First-principles data

intermetallic SrCu<sub>2</sub>GaAl (space group Imm2, no. 44) | r2SCAN | imaginary part of the interband dielectric function at 3 eV 7.7 | imaginary part of the interband dielectric function at 5 eV 5.2
intermetallic Ca<sub>2</sub>PtZn<sub>5</sub> (space group Cmcm, no. 63) | r2SCAN | imaginary part of the interband dielectric function at 3 eV 7.1 | imaginary part of the interband dielectric function at 5 eV 4.3
intermetallic LaAgIn (space group Imm2, no. 44) | r2SCAN | imaginary part of the interband dielectric function at 3 eV 8.5 | imaginary part of the interband dielectric function at 5 eV 5.6
intermetallic Zr<sub>2</sub>Pd<sub>4</sub>Pt (space group C2/m, no. 12) | r2SCAN | imaginary part of the interband dielectric function at 3 eV 20 | imaginary part of the interband dielectric function at 5 eV 11
As<sub>3</sub>Ca<sub>2</sub>GeRh<sub>4</sub> (space group P-4m2, no. 115) | r2SCAN | imaginary part of the interband dielectric function at 0.5 eV 61 | imaginary part of the interband dielectric function at 0.75 eV 57 | imaginary part of the interband dielectric function at 1 eV 37 | imaginary part of the interband dielectric function at 1.25 eV 30 | imaginary part of the interband dielectric function at 1.5 eV 21 | imaginary part of the interband dielectric function at 2 eV 11
intermetallic CaPd<sub>2</sub>Bi (space group Fm-3m, no. 225) | r2SCAN | imaginary part of the interband dielectric function at 0.5 eV 28 | imaginary part of the interband dielectric function at 0.75 eV 13 | imaginary part of the interband dielectric function at 1 eV 11 | imaginary part of the interband dielectric function at 1.25 eV 7.7 | imaginary part of the interband dielectric function at 1.5 eV 8.3 | imaginary part of the interband dielectric function at 2 eV 26
intermetallic BaAu<sub>2</sub>Ga<sub>3</sub> (space group P6/mmm, no. 191) | r2SCAN | imaginary part of the interband dielectric function at 0.5 eV 62 | imaginary part of the interband dielectric function at 0.75 eV 40 | imaginary part of the interband dielectric function at 1 eV 40 | imaginary part of the interband dielectric function at 1.25 eV 30 | imaginary part of the interband dielectric function at 1.5 eV 21 | imaginary part of the interband dielectric function at 2 eV 16
LaCoPO (lanthanum cobalt oxyphosphide) (space group P4/nmm, no. 129) | r2SCAN | imaginary part of the interband dielectric function at 3 eV 4.4 | imaginary part of the interband dielectric function at 5 eV 5.6
CsIr2As2 (space group I4/mmm) | r2SCAN | imaginary part of the interband dielectric function at 0.5 eV 0.24 | imaginary part of the interband dielectric function at 0.75 eV 0.97 | imaginary part of the interband dielectric function at 1 eV 2.4 | imaginary part of the interband dielectric function at 1.25 eV 5.6 | imaginary part of the interband dielectric function at 1.5 eV 7.0 | imaginary part of the interband dielectric function at 2 eV 7.1
Sr<sub>2</sub>ScO<sub>4</sub> (strontium scandium oxide) (space group I4/mmm, no. 139) | r2SCAN | imaginary part of the interband dielectric function at 3 eV 0.02 | imaginary part of the interband dielectric function at 5 eV 0.01
intermetallic Sr<sub>3</sub>Pd<sub>4</sub>Zn<sub>2</sub> (space group C2/m, no. 12) | r2SCAN | imaginary part of the interband dielectric function at 0.5 eV 44 | imaginary part of the interband dielectric function at 0.75 eV 27 | imaginary part of the interband dielectric function at 1 eV 17 | imaginary part of the interband dielectric function at 1.25 eV 15 | imaginary part of the interband dielectric function at 1.5 eV 14 | imaginary part of the interband dielectric function at 2 eV 14
ZrTeS (space group Pm) | r2SCAN+rVV10 | imaginary part of the interband dielectric function at 3 eV 7.8 | imaginary part of the interband dielectric function at 5 eV 8.4
NdAu2Ge2 (space group I4/mmm) | r2SCAN | imaginary part of the interband dielectric function at 3 eV 15 | imaginary part of the interband dielectric function at 5 eV 8.0
BaGe (space group I41/amd) | r2SCAN | imaginary part of the interband dielectric function at 3 eV 13 | imaginary part of the interband dielectric function at 5 eV 5.4
Al$_4$AuIrSr$_2$ (space group Amm2) | r2SCAN | imaginary part of the interband dielectric function at 3 eV 9.7 | imaginary part of the interband dielectric function at 5 eV 5.2
La<sub>4</sub>SnBi<sub>2</sub>Te (lanthanum tin bismuth telluride) (space group I-4m2, no. 119) | r2SCAN+rVV10 | imaginary part of the interband dielectric function at 0.5 eV 29 | imaginary part of the interband dielectric function at 0.75 eV 16 | imaginary part of the interband dielectric function at 1 eV 13 | imaginary part of the interband dielectric function at 1.25 eV 12 | imaginary part of the interband dielectric function at 1.5 eV 11 | imaginary part of the interband dielectric function at 2 eV 10
intermetallic Sr<sub>2</sub>Pd<sub>4</sub>In<sub>3</sub>Sn (space group P-4m2, no. 115) | r2SCAN | imaginary part of the interband dielectric function at 3 eV 4.9 | imaginary part of the interband dielectric function at 5 eV 5.1
intermetallic Mg<sub>3</sub>Al<sub>8</sub> (space group C2/m, no. 12) | r2SCAN | imaginary part of the interband dielectric function at 0.5 eV 153 | imaginary part of the interband dielectric function at 0.75 eV 84 | imaginary part of the interband dielectric function at 1 eV 54 | imaginary part of the interband dielectric function at 1.25 eV 39 | imaginary part of the interband dielectric function at 1.5 eV 34 | imaginary part of the interband dielectric function at 2 eV 29
Sr3Au2Al3 (space group Cmcm) | r2SCAN | imaginary part of the interband dielectric function at 3 eV 8.7 | imaginary part of the interband dielectric function at 5 eV 3.4
PtIn7GeO8 (space group F-43m) | r2SCAN | imaginary part of the interband dielectric function at 3 eV 9.3 | imaginary part of the interband dielectric function at 5 eV 4.2
Y<sub>5</sub>HfP<sub>6</sub> (yttrium hafnium phosphide) (space group C2/m, no. 12) | r2SCAN | imaginary part of the interband dielectric function at 0.5 eV 3.2 | imaginary part of the interband dielectric function at 0.75 eV 0.89 | imaginary part of the interband dielectric function at 1 eV 0.45 | imaginary part of the interband dielectric function at 1.25 eV 2.9 | imaginary part of the interband dielectric function at 1.5 eV 7.1 | imaginary part of the interband dielectric function at 2 eV 9.6
intermetallic Sc<sub>2</sub>RuAu (space group P4/mmm, no. 123) | r2SCAN | imaginary part of the interband dielectric function at 3 eV 14 | imaginary part of the interband dielectric function at 5 eV 8.5
HfAs<sub>2</sub> (hafnium diarsenide) (space group Pnma, no. 62) | r2SCAN | imaginary part of the interband dielectric function at 3 eV 23 | imaginary part of the interband dielectric function at 5 eV 16
La<sub>7</sub>Zn<sub>3</sub>N<sub>2</sub> (lanthanum zinc nitride) (space group Cmmm, no. 65) | r2SCAN | imaginary part of the interband dielectric function at 0.5 eV 70 | imaginary part of the interband dielectric function at 0.75 eV 47 | imaginary part of the interband dielectric function at 1 eV 30 | imaginary part of the interband dielectric function at 1.25 eV 26 | imaginary part of the interband dielectric function at 1.5 eV 26 | imaginary part of the interband dielectric function at 2 eV 17
intermetallic Zr<sub>3</sub>RhCu<sub>2</sub> (space group Cmmm, no. 65) | r2SCAN | imaginary part of the interband dielectric function at 0.5 eV 72 | imaginary part of the interband dielectric function at 0.75 eV 72 | imaginary part of the interband dielectric function at 1 eV 52 | imaginary part of the interband dielectric function at 1.25 eV 34 | imaginary part of the interband dielectric function at 1.5 eV 23 | imaginary part of the interband dielectric function at 2 eV 14
Sr2Au4SnSi3 (space group P-4m2) | r2SCAN | imaginary part of the interband dielectric function at 0.5 eV 70 | imaginary part of the interband dielectric function at 0.75 eV 26 | imaginary part of the interband dielectric function at 1 eV 15 | imaginary part of the interband dielectric function at 1.25 eV 15 | imaginary part of the interband dielectric function at 1.5 eV 19 | imaginary part of the interband dielectric function at 2 eV 11
intermetallic Mg<sub>8</sub>RuPd<sub>2</sub> (space group Immm, no. 71) | r2SCAN | imaginary part of the interband dielectric function at 0.5 eV 60 | imaginary part of the interband dielectric function at 0.75 eV 30 | imaginary part of the interband dielectric function at 1 eV 28 | imaginary part of the interband dielectric function at 1.25 eV 26 | imaginary part of the interband dielectric function at 1.5 eV 23 | imaginary part of the interband dielectric function at 2 eV 19
intermetallic Mg<sub>3</sub>Pd<sub>4</sub>In<sub>4</sub> (space group Immm, no. 71) | r2SCAN | imaginary part of the interband dielectric function at 3 eV 7.6 | imaginary part of the interband dielectric function at 5 eV 4.6
intermetallic Ag<sub>2</sub>AuGa (space group Pnma, no. 62) | r2SCAN | imaginary part of the interband dielectric function at 3 eV 7.3 | imaginary part of the interband dielectric function at 5 eV 4.2
Cu<sub>3</sub>S<sub>2</sub>Te<sub>2</sub> (space group C2/m, no. 12) | r2SCAN | imaginary part of the interband dielectric function at 3 eV 5.0 | imaginary part of the interband dielectric function at 5 eV 9.9
Zr2Cu3Ga (space group Fmmm) | r2SCAN | imaginary part of the interband dielectric function at 3 eV 12 | imaginary part of the interband dielectric function at 5 eV 9.3
Hf<sub>2</sub>Si (dihafnium silicide) (space group P6<sub>3</sub>/mmc, no. 194) | r2SCAN | imaginary part of the interband dielectric function at 3 eV 18 | imaginary part of the interband dielectric function at 5 eV 9.4